Computed values

Q: What does r2SCAN+rVV10 give for the reaction O-H* + Mo(C6H6)2 → O-Mo(C6H6)(C6H6·H)* at a full inhibitor layer of bis(dimethylamino)dimethylsilane (bound by SiMe2(NMe2)2 + H* → SiC4H12N* + C2H7N; 2.1 per nm²), less one molecule per cell, on amorphous SiO$_{2}$ surface bearing 4.1 OH groups per nm² (1.45 nm² of surface per supercell) (remark: a spectator ligand has slipped on or left its metal; one patch of a glass that a learned potential made; the reference layer relaxed to a lower form; the slab has a lower form)?
A: The Bader charge on the reacting O atom in the transition state is -1.45 e, the Bader charge on the reacting H atom in the transition state is 0.19 e, the Bader charge on the reacting Mo atom in the transition state is 1.18 e and the Bader charge on the reacting C atom in the transition state is -0.12 e.